[DFT-PBEsol] Al4NP2As (P-4m2): heat of formation = -0.57 eV atom⁻¹